Calculated properties

| formula | space group | system | expt. | theory | remark | result |
|---|---|---|---|---|---|---|
| 1T-SiTe2 | P-3m1 | +1.5% uniaxial strain along [11-20] | unstrained SiTe2 (phase not stated): density = 4.39 g/cm³ | r²SCAN+D3(BJ) | - | lattice parameter along the a axis 3.765 angstrom; unit-cell parameter c 6.725 angstrom; mass density 5.629 g/cm3; average nearest-neighbor distance 2.703 angstrom; minimum first-shell distance around Si 2.703 angstrom; d_max from Si to its first coordination shell 2.716 angstrom |
| HfSe | P63/mmc | - | - | v2-sregTM | - | computed band gap Eg 0.00 eV |
| ThCuPO | P4/nmm | +1% (110) biaxial strain | - | HSE06 | - | computed band gap Eg 0.00 eV |
| Hf3InO | Cmcm | -1.5% (001) biaxial strain | - | PBEsol | - | near-Fermi-level density of states (DOS, window half-width ≈ 0.2 eV) 0.446 states/eV per atom; energy relative to the unstrained structure 7.035 meV/atom; average in-plane normal stress (+ tensile, − compressive) -4.483 GPa |
| KO3I | P21/m | - | formation enthalpy = -508.2 kJ/mol, or -1.053 eV/atom (monoclinic, 298 K) | SevenNet-0 (machine-learned potential) | doubtful: it relaxed to a cell whose proportions differ from the given one's by over 8% | E_f -1.02 eV per atom |
| Ir3Pt4Cu | P4/mmm | - | - | r2SCAN | - | K0 286 GPa |
| Ti4AuTl3 | P4/mmm | - | - | HSE06 | - | computed band gap Eg 0.00 eV |
| AgAl3P2Se2 | P-4m2 | - | - | HSE06 | - | mass density 3.762 g/cm3; average nearest-neighbor distance 2.417 angstrom; lattice parameter along the a axis 3.899 angstrom; unit-cell parameter c 11.87 angstrom; average of the 4 shortest interatomic distances from the P site 2.374 angstrom |
| BeMg6Te7 | R3 | - | - | PBEsol | - | orientationally averaged effective hole mass (harmonic average) 0.389 m0; Hill-averaged shear modulus GH 13.76 GPa; E_Hill 36.96 GPa; second-order elastic constant C11 60.67 GPa; second-order elastic constant C12 29.76 GPa |
| Ba3GeTe4 | P4/mmm | - | - | TASK | - | electron band mass 0.21 m0 |
| In5AlP5As | P3m1 | - | - | r2SCAN | - | mass density 4.555 g/cm3; average nearest-neighbor distance 2.514 angstrom; lattice parameter along the a axis 4.145 angstrom; unit-cell parameter c 20.35 angstrom; average of the 4 shortest interatomic distances from the As site 2.599 angstrom |
| Co3CuAl2 | P3m1 | at a pressure of 3 GPa | - | PBEsol | - | volumetric strain -1.761 % |
| NaGaTe2 | P-4m2 | - | - | PBEsol | - | E_onset (α = 10 μm⁻¹) 2.285 eV; R at 589 nm 27.67 %; refractive index at a wavelength of 589 nm 3.198; absorption index k at 589 nm 0.253; refractive index at a wavelength of 193 nm 1.428; absorption index k at 193 nm 2.139 |
| Co2Pt7 | P-31m | - | - | SevenNet-0 (machine-learned potential) | - | E_f 0.00 eV per atom |
| α-tin | - | strained +3% in shear between [001] and [110] | - | r2SCAN | - | average nearest-neighbor distance 2.831 angstrom; minimum first-shell distance around Sn 2.831 angstrom; d_max from Sn to its first coordination shell 2.859 angstrom |
| CdHfO3 (cadmium hafnate) | R3c | R3 site ordering, fraction of unlike pairs = 100% | - | MACE-MPA-0 (machine-learned potential) | - | ΔE vs. R-3 order -5.714 meV/atom |
| Bi2Ge3O9 | P63/m | -3.6% biaxial strain in the (11-20) plane | - | rev-vdW-DF2 | - | electron band mass 0.97 m0 |
| Rb2MgCdF6 | Fm-3m | - | - | WC | doubtful: it includes the strain energy of another functional's geometry | E_f -2.84 eV per atom |
| SnPb2TeO4Br2 | Amm2 | +2.4% biaxial strain in the (100) plane | - | HSE06 | - | atomic volume 21.3 Å^3/atom |
| BSe (boron monoselenide) | R-3m | at a pressure of 4 GPa | - | HSE03 | - | computed band gap Eg 2.04 eV |
| Ge7C | P-43m | - | - | SCAN | doubtful: it includes the strain energy of another functional's geometry | E_f 0.31 eV per atom |
| CClN | Pmmn | at a pressure of 1.5 GPa | - | r²SCAN+D3(BJ) | - | electron band mass 0.83 m0 |
| BaLa2SnO6 | P4/mmm | - | - | r2SCAN | - | near-Fermi-level density of states (DOS, window half-width ≈ 0.2 eV) 0.607 states/eV per atom |
| MoOBr4 | I4 | - | - | r2SCAN | - | computed band gap Eg 0.77 eV |
| In4GaN4As | I-4m2 | - | - | PBEsol | - | atomic volume 16.6 Å^3/atom |
| AgScSe2 | P3m1 | - | - | PBEsol | - | electron band mass 0.77 m0 |
| Y2AgGe6 | Amm2 | - | - | LDA | doubtful: it includes the strain energy of another functional's geometry | E_f -0.40 eV per atom |
| TiMo2VTe8 | Pmm2 | - | - | r²SCAN+rVV10 | - | total magnetic moment per atom 0.07 μB/atom |
| SnInO4 | I-4m2 | -1.2% (110) biaxial strain | - | r²SCAN+rVV10 | - | near-Fermi-level density of states (DOS, window half-width ≈ 0.2 eV) 1.074 states/eV per atom |
| BaGe2 (barium digermanide) | P6/mmm | - | - | RPA@r²SCAN | - | E_f -0.46 eV per atom |
| PuCoC2 | Amm2 | +0.75% (001) biaxial strain | - | PBEsol | - | lattice parameter along the a axis 3.585 angstrom; lattice parameter b 4.522 angstrom; unit-cell parameter c 5.828 angstrom; mass density 11.50 g/cm3; average nearest-neighbor distance 1.834 angstrom; minimum first-shell distance around Pu 2.611 angstrom |
| Ba3La6CoCu2 | P-31c | - | - | HSE06 | - | near-Fermi-level density of states (DOS, window half-width ≈ 0.4 eV) 1.288 states/eV per atom |